DFT results

Calculations on rhombohedral Ni3SiO6 [R3, rhombohedral] with r²SCAN+U yield an EFM − E_min (minimum over collinear and non-collinear orders) of 0.0 meV per magnetic atom.